Simulation summary

hexagonal La2O3(0001) with no adsorbates, etch step SF4(g) → F (on 3 La) + SF3 (on 2 La and 1 O), with the surface's La-O formed (SF4 breaking its S-F bond), 1.20 nm² surface cell by HSE06-D3(BJ)//r2SCAN+rVV10 -> calculated thin-slab energy gap before the reaction step, taking surface states into account 5.38 eV, HOMO level of the slab before the etch step (E_vac = 0) -6.45 eV, lowest unoccupied level of the slab relative to the vacuum level before reaction -1.07 eV, calculated post-reaction thin-slab bandgap (products adsorbed, surface states included) 4.52 eV
trivalent Si center back-bonded to two Si atoms and one O atom near the Si(001)/Al2O3 interface, 0.6 Å into the Si from interface 2, the lower (001) face of Si against Al2O3, total charge 0, reaction: Si• + HF → Si-F + H by r2SCAN (remark: one path at one site in one model; the released atom ends up bonded, not free; an end point may not be fully relaxed; the path dips below its start; not checked against measurements) -> EFS − EIS -0.80 eV
freestanding ZrO2 membrane with (001) faces and 6 cation layers, derived from the monoclinic P21/c polymorph, 2x1 cell, bare film, Si-doped at 1 Zr sites, cell area 54 Å², dopants in the 2nd cation layer by one-shot HSE06 on r2SCAN+rVV10 orbitals and geometries (remark: the same calculation in r2SCAN+rVV10 missed its lab check; the doped film is only metastable with the dopants in the middle) -> E_seg(Si) relative to a mid-film site (negative means segregation is preferred) -0.572 eV per Si
HO2⁻-mediated Ge–Ge bond oxidation of the Ge model cluster Ge(OH)F2–GeH3 in water, 3 extra explicit H2O, [etchant] = 1 M, multistep oxidation pathway by r2SCAN-D4/SMD//B3LYP-D4 (remark: this method missed its lab check; B3LYP-D4 and ωB97M-V disagree, so the saddle may be misplaced; ωB97M-V's barriers for Ge and SiGe are far above those from measured etch rates) -> ΔG‡(25 °C, largest rise from reactants or any earlier minimum, incl. off-path) 71.6 kJ/mol, log10 of the per-bond transition state theory rate in s⁻¹ at 25 °C in 1 M etchant 0.3
H3O⁺-assisted cleavage of the Ti–O bond by HF in water for the Ti(OH)F2-OTi(OH)3 cluster model of TiO2, 3 additional explicit water molecules, 1 M preassociated etchant, incoming ligand binds to the metal first by LC-ωPBE-D3(BJ)/SMD//B3LYP-D4 (remark: this method missed its lab check; the metal has fewer neighbors than in many solids, so may react far more easily than its film; the metal may hold too few waters; ωB97M-V's barriers on metals are below measured ones; forms with a further bridge, which can be much lower, were left out) -> maximum Gibbs energy rise from the reactants or any minimum to a later transition state at 25 °C 55.1 kJ/mol, common logarithm of the transition-state theory (TST) rate per bond per second with 1 molar pre-associated etchant at 25 °C 3.1
tetragonal Ti2CN [#141], Ni atom occupying a C lattice site (Ni_C), atomically ordered alloy by RPBE on r2SCAN geometries (remark: not checked against measurements) -> heat of solution of nickel (references: bulk Ni, diamond-phase carbon) 3.38 eV
clean MgO(100) slab, surface Mg atom (bonded to 5 O, and to B of the adsorbate; level with the adsorbate-free surface's top heavy atom; one of 2 alike) beside reacted B2H6 (rearranged), adsorbed at an areal density of 0.71/nm² by r2SCAN+rVV10 (remark: other products may be lower) -> minimum Mg–O bond length 2.01 Å, largest bonded Mg–O distance 2.23 Å, r(Mg_surf–B_ads) 2.49 Å
rutile SnO2, Zn–N complex (Zn_Sn–N_O), charge +2, C1 symmetry, atom: the defect's N, with 2 O and 1 Zn as neighbours by r2SCAN -> Einstein frequency along the stiffest axis (all other atoms fixed) 818 cm⁻¹, Einstein wavenumber along the intermediate principal axis (all other atoms fixed) 666 cm⁻¹, single-atom vibrational frequency in the softest direction with all other atoms frozen 343 cm⁻¹
α-cristobalite SiO2(101) with a single-silanol surface concentration of 4.9 × 10¹⁴ cm⁻², reaction Mg-O-H* + GaMe3 → Mg-O-GaMe2* + CH4 (next cycle's ligand exchange; following O-H* + MgCp2 → O-Mg(C5H5)* + CpH and then O-Mg(C5H5)* + H2O → O-Mg(OH)* + CpH; the grafted Mg is bonded to two O and one OH of the surface), 1.63 nm² supercell by rev-vdW-DF2//r2SCAN+rVV10 (remark: r2SCAN+rVV10 missed its lab check on barriers; a higher saddle may lie on the way; the starting surface has a lower form) -> energy barrier relative to the adsorbed reactants 1.16 eV, energy of the transition state with respect to the infinitely separated reactants 0.11 eV, ΔE‡_rev (adsorbed products → TS) 1.37 eV
tetragonal ordered In0.5Al0.5P [#115], interstitial Au (Au_i) by r2SCAN (remark: this charge state isn't settled) -> minimum Au–P interatomic distance in charge state +1 2.36 Å, minimum Au–P interatomic distance in charge state 0 2.29 Å, minimum Au–P interatomic distance in charge state -1 2.30 Å
oxygen-vacancy–fluorine complex near the interface of an amorphous Al2O3 film on amorphous SiO2, d_int = 1.7 Å (in a-SiO2, from interface #1) by r2SCAN (remark: one site in one model; includes a wider rearrangement of the stack; not checked against measurements) -> energy gain on capture of a free F atom (positive if bound), Fermi level at the a-Al2O3 conduction band minimum 5.33 eV
hexagonal GeO2, N–N complex (N_O–N_O), charge +1, spin 1/2, about C1 symmetry, nucleus: O with 2 Ge at 1.73 to 1.75 Å, 2.72 Å from the atom with the most spin by HSE06 -> principal component of A(¹⁷O) with the smallest absolute value -17.8 MHz, ¹⁷O principal hyperfine coupling constant (middle by magnitude) -18.1 MHz, ¹⁷O principal hyperfine coupling constant (largest in magnitude) -23.9 MHz, core spin-polarisation contribution to A_iso(¹⁷O) 0.93 MHz
amorphous InGaZnO4 with 6.9 OH per nm², band of the antisymmetric deformation of CH3 bonded to Al (2 modes per cell) at the reacting site before the step O-AlMe(OiPr)* + H2O → O-Al(OH)(OiPr)* + CH4 (earlier: AlMe2(OiPr) monomer binds at O-H and loses Me as CH4), 1.2 nm² cell by r2SCAN+rVV10 (remark: not checked against measurements; one small patch, and a learned potential made the glass) -> IR intensity per cell from the dynamic dipole normal to the surface 0.0 km/mol
Ru substituting for Si at the Σ9 (221)[1-10] symmetric tilt grain boundary in fluorite CoSi2, 0.79 solute atoms per nm² by LAK + Landauer transport (remark: the same calculation in r2SCAN missed its lab check on pure metals' clean boundaries; may not be converged) -> ΔRA relative to the clean boundary 1.09 fΩ m², specific resistance 3.15 fΩ m², mean electron reflectivity 71.7 %, G/A (Landauer) 0.2280 ×10¹⁵ S/m²
orthorhombic ZrSi2 [#63], Re atom occupying a Zr lattice site (Re_Zr), chemical potentials bounded by the elemental phases or spontaneous vacancy formation, competing compounds not considered by PBEsol on r2SCAN geometries (remark: not checked against measurements) -> Re impurity formation energy in the Zr-rich limit, referenced to bulk Re 3.34 eV, Re impurity formation energy in the Si-rich limit, referenced to bulk Re 1.06 eV
metal-ferroelectric-metal stack of (001)-oriented P4mm BaTiO3 and Pt(001) electrodes at zero bias, 17 cation planes thick, ending in TiO2, fcc Pt strained to fit the film, abrupt single-domain model, with Al in place of all the outermost cations at its top interface, polarized toward the top interface, reached by spontaneous reversal from the opposite polarity by r2SCAN+rVV10 (remark: the same calculation in HSE06 missed its lab check; carriers spilled into the film in r2SCAN+rVV10, so barriers and fields reflect a pinned band edge, not the interface) -> Φn (P pointing away from the interface) 0.33 eV, electron barrier height for polarization directed toward the interface -0.18 eV, Φp (P pointing away from the interface) 1.89 eV, hole Schottky barrier height with polarization pointing toward the interface 2.40 eV
anatase TiO2 (101) (bulk I41/amd, free-standing slab, 6 cation layers), p(2×1), clean surfaces, 2 Nd on Ti sites plus 1 O vacancy per 39 Å², dopants one cation layer below the surface by one-shot HSE06 on r2SCAN+rVV10 orbitals and geometries (remark: not checked against measurements; includes a move of the O vacancy to the surface) -> solution energy (taking up hexagonal Nd2O3 and giving off rutile TiO2) 0.670 eV per Nd
cubic InP [#216], substitutional Be on the In site at the P-core undissociated 60° dislocation, Burgers vector 1/2⟨110⟩, line along ⟨110⟩, glide plane (111), core structure: glide set, with a 5/7 ring and a single period, one defect per 16.7 Å of line by r2SCAN -> d_min(Be–X) in bulk, X = any neighboring atom, charge state -1 2.26 Å, Löwdin charge of Be in the bulk, charge state -1 1.37 e
β-Ga2O3 [C2/m], Re on Ga's site, charge +2, spin 1, on the Ga site with 6 O at a mean 2.00 Å, about C1 symmetry, nucleus: Ga with 6 O at 1.90 to 2.12 Å, 3.13 Å from the atom with the most spin by PBEsol on HSE06 geometries -> ⁶⁹Ga nuclear quadrupole coupling eQV_zz/h 16.6 MHz, Voronoi spin population of the atom 0.018 electrons
diffusion of H along the fcc Ir Σ5 (310)[001] symmetric tilt GB by PBEsol (remark: the same calculation in r2SCAN missed its lab check) -> solute segregation energy from the preferred site in bulk iridium (negative for binding) -0.76 eV
4H-SiC, Mg–Al complex (Mg_Si–Al_Si), 4H polytype, charge -1, spin 1, on the hexagonal site of Si and the quasi-cubic site of Si, about Cs symmetry, nucleus: Al with 4 C at 1.96 to 1.99 Å, part of the defect, 1.96 Å from the atom with the most spin by r2SCAN on HSE06 geometries (remark: the isotropic part lacks core polarization) -> isotropic component of the aluminum-27 hyperfine interaction -12.8 MHz, b(²⁷Al) = (A∥ − A_iso)/2 1.50 MHz
F-43m 3C-SiC with 1.56% S occupancy of the Si site (7.6×10²⁰ cm⁻³), neutral dopants in a periodic supercell, lattice constants fixed at the undoped r2SCAN values, -43m site symmetry, without SOC by HSE06 on r2SCAN geometries (remark: not checked against measurements; another form is close in energy, and other methods may prefer it) -> EF − EC 0.614 eV
hydroxylated monoclinic ZrO2(-111) surface (4.5 bridging OH/nm²), C atom (bonded to 3 H and C; one of 3 alike) of intact adsorbed (3-aminopropyl)triethoxysilane, adsorbed at an areal density of 0.75/nm² by HSE06 ΔSCF on r2SCAN+rVV10 geometries (remark: not checked against measurements; a bond of the surface opens) -> core-level C 1s binding-energy shift (relative to C bonded to 3 H and C in gaseous APTES) -0.30 eV
Si/Ti-terminated Ti5Si3(0001) with N in a subsurface interstitial position, 10.4 N/nm² adlayer (5 per cell), weakest-bound atom placed in its most stable position at most 2.15 Å beneath the surface, all others adsorbed by rev-vdW-DF2 (remark: metastable, as a structure with one of the layer's atoms under the surface lies lower) -> wavenumber ν̃ of the lowest of three localised nitrogen vibrations in a static lattice 493 cm⁻¹, wavenumber ν̃ of the second highest of three localised nitrogen vibrations in a static lattice 508 cm⁻¹, frozen-host frequency of the hardest of the three vibrational modes of the nitrogen atom 525 cm⁻¹